| compound | symmetry | functional | V/N [Å3/atom] |
|---|---|---|---|
| CsNaMgCdSb2 | Cm | DFT (r2SCAN) | 32.6 |